{"formula": "orthorhombic MgF₂", "sg": "Pbcn, No. 60", "case": "(010)-oriented surface, 5.6 Å film", "xc": "GGA-PBEsol", "surface formation energy [J m-2]": 0.75}
{"formula": "cubic Cs₂RbAlCl₆", "sg": "Fm3̄m, No. 225", "case": "neutral rubidium self-interstitial, 30-atom cell, from the pure elements", "xc": "GGA-PBEsol", "E_f [eV]": 1.08}
{"formula": "orthorhombic NbWV₂S₈", "sg": "Imm2, No. 44", "case": "phosphorus atom occupying a sulfur lattice site (site 2 of 4), 1 in 16", "xc": "r2SCAN+D3(BJ)", "substitutional energy [eV]": 1.54}
{"formula": "cubic ZrTiZn₄", "sg": "F4̄3m, No. 216", "case": "neutral zirconium vacancy, 24-atom cell", "xc": "GGA-PBEsol", "remark": "doubtful", "M_tot per cell [μB]": 6.117}
{"formula": "monoclinic Hf₂TiGeO₈", "sg": "P2/m, No. 10", "case": "niobium atom occupying a hafnium lattice site, 1 in 4", "xc": "DD-RSH-CAM", "remark": "doubtful", "M_tot per cell [μB]": 1}
{"formula": "In2AsSb", "sg": "Pmc21", "xc": "GGA-PBEsol", "Voigt–Reuss–Hill shear modulus [GPa]": 22.56, "polycrystalline Young's modulus (Hill) [GPa]": 58.56, "isotropic Poisson ratio (VRH)": 0.298, "calculated Vickers hardness (empirical relation) [GPa]": 3.406, "longitudinal sound velocity v_l (polycrystalline) [km/s]": 3.725, "transverse sound velocity v_t of the polycrystalline aggregate [km/s]": 1.998}
{"formula": "monoclinic GeSSe", "sg": "P2₁/c, No. 14", "xc": "SevenNet-l3i5+D3(BJ) (machine-learned potential)", "volume per atom [Å^3/atom]": 24.8}
{"formula": "tetragonal Ti₂NbC₂N", "sg": "I4mm, No. 107", "xc": "PET-OMat-S (machine-learned potential)", "Voigt–Reuss–Hill shear modulus [GPa]": 165.9, "polycrystalline Young's modulus (Hill) [GPa]": 412.0, "c11 [GPa]": 490.5, "c12 [GPa]": 184.5, "c13 [GPa]": 131.7, "c33 [GPa]": 519.7}
{"formula": "rhombohedral Al₆Ge₅", "sg": "R3̄c, No. 167", "case": "nickel atom occupying an aluminum lattice site, 1 in 24", "xc": "MACE-MPA-0 (machine-learned potential)", "substitutional energy [eV]": -0.04}
{"formula": "orthorhombic BaPdS₂", "sg": "Cmcm, No. 63", "case": "(110)-oriented surface, 11.3 Å film", "xc": "LDA", "calculated band gap E_g [eV]": 0.56}
{"formula": "rhombohedral SrCa₂Zn₂Si₂", "sg": "R3̄m, No. 166", "case": "(112̄0)-oriented surface, 10.4 Å film", "xc": "HSE12s", "calculated band gap E_g [eV]": 0.00}
{"formula": "tetragonal Ag₂GaBS₄", "sg": "I4̄, No. 82", "case": "(100)-oriented surface, 5.5 Å film", "xc": "r2SCAN+rVV10", "calculated band gap E_g [eV]": 1.81}
{"formula": "monoclinic HfTa₂Se₆", "sg": "C2/m, No. 12", "case": "2D sheet, 2 layers", "xc": "r2SCAN+D3(BJ)", "work function φ [eV]": 4.98}
{"formula": "cubic BaSrPt", "sg": "F4̄3m, No. 216", "case": "(110)-oriented surface, 21.0 Å film", "xc": "GGA-PBEsol", "work function φ [eV]": 2.52}
{"formula": "Hf2Ta3NbW2Si4", "sg": "Pm", "xc": "GGA-PBEsol", "electronic density of states near the Fermi level (within about 0.4 eV) [states/eV per atom]": 0.622, "Voigt–Reuss–Hill shear modulus [GPa]": 111.7, "polycrystalline Young's modulus (Hill) [GPa]": 285.5, "maximum zone-centre phonon frequency ω_max of the modelled cell [cm^-1]": 432.3, "mixing energy relative to HfTa₂WSi₂ and HfNb₂WSi₂ in the Fmm2 structure [meV per atom]": -0.711, "isotropic Poisson ratio (VRH)": 0.279}
{"formula": "rhombohedral MoCu₅", "sg": "R3̄c, No. 167", "case": "neutral copper vacancy (next to 9 Cu and 3 Mo), 36-atom cell", "xc": "HISS", "electronic density of states near the Fermi level (within about 0.4 eV) [states/eV per atom]": 0.472}
{"formula": "orthorhombic RuNi₅Al₆", "sg": "Cmmm, No. 65", "case": "(010)-oriented surface, 12.3 Å film", "xc": "GGA-PBEsol", "calculated band gap E_g [eV]": 0.00}
{"formula": "rhombohedral Ca₄RhAg₃", "sg": "R3̄m, No. 166", "case": "palladium atom occupying a rhodium lattice site, 1 in 4", "xc": "r²SCAN", "electronic density of states near the Fermi level (within about 0.4 eV) [states/eV per atom]": 0.501}
{"formula": "cubic CaLaInGa", "sg": "F4̄3m, No. 216", "case": "(110)-oriented surface, 10.7 Å film", "xc": "r²SCAN", "⟨d_NN⟩ [Å]": 3.203, "height difference between the highest and lowest nuclei in the film [Å]": 8.832, "minimum interatomic distance [Å]": 3.158}
{"formula": "hexagonal Mg₂Al₃B₁₀", "sg": "P6/mmm, No. 191", "xc": "r²SCAN", "formation energy per atom [eV/atom]": -0.16}
{"formula": "tetragonal LiAgMoO₄", "sg": "I4̄, No. 82", "xc": "GGA-PBEsol", "bulk modulus [GPa]": 39}
{"formula": "Y2IrSi2", "case": "(100) film, about 13 Å thick (on the ordered crystal's own axes)", "xc": "HISS+SOC", "electronic density of states near the Fermi level (within about 0.2 eV) [states/eV per atom]": 0.417}
{"formula": "rhombohedral CoPt₃", "sg": "R3̄m, No. 166", "case": "(112̄0)-oriented surface, 8.2 Å film", "xc": "r²SCAN", "surface formation energy [J m-2]": 2.18}
{"formula": "hexagonal Ti₂Al", "sg": "P6₃/mmc, No. 194", "case": "(101̄0)-oriented surface, 15.6 Å film", "xc": "r2SCAN+rVV10", "surface formation energy [J m-2]": 2.60}
{"formula": "triclinic Co₅Ag₃", "sg": "P1, No. 1", "case": "magnesium atom occupying a silver lattice site (next to 6 Ag and 6 Co), 1 in 12", "xc": "HSE06", "remark": "doubtful: it includes the strain energy of another functional's geometry", "substitutional energy [eV]": -0.69}
{"formula": "hexagonal Y₃MnAl₃Ge₂", "sg": "P6̄2m, No. 189", "case": "(101̄0)-oriented surface, 17.9 Å film", "xc": "r²SCAN", "remark": "not the ground state; doubtful", "spin polarization P close to the Fermi level [%]": -36.60}
{"formula": "La2AlGaO6", "sg": "P21/c", "xc": "MACE-MPA-0 (machine-learned potential)", "volume per atom [Å^3/atom]": 11.7}
{"formula": "tetragonal Sc₂RuAgC", "sg": "P4/mmm, No. 123", "case": "boron atom occupying a carbon lattice site, 1 in 6", "xc": "r²SCAN", "substitutional energy [eV]": 1.05}
{"formula": "tetragonal Sc₄PdIn₃", "sg": "P4/mmm, No. 123", "case": "(110)-oriented surface, 9.3 Å film", "xc": "HSEsol", "electronic density of states near the Fermi level (within about 0.2 eV) [states/eV per atom]": 0.500}
{"formula": "Hf2ZrPdNiCuAl3", "sg": "Pm", "xc": "PET-OMat-S (machine-learned potential)", "bulk modulus [GPa]": 126}
{"formula": "orthorhombic SrCu₂Al₃", "sg": "Cmcm, No. 63", "case": "neutral copper-on-aluminum antisite defect (8-fold site), 24-atom cell", "xc": "r²SCAN", "mean radial shift ⟨Δr⟩ of the defect's first neighbours (negative if inward) [Å]": -0.035, "maximum host-atom displacement Δr_max [Å]": 0.103}
{"formula": "Cs2LiMnH6", "sg": "P-3m1", "case": "O substituting for H, 8.33% O", "xc": "r²SCAN", "lattice parameter along the a axis [Å]": 6.256, "length of lattice vector c [Å]": 4.923, "average nearest-neighbor distance at the doped site [Å]": 1.791, "change in average atomic volume [%]": 1.201}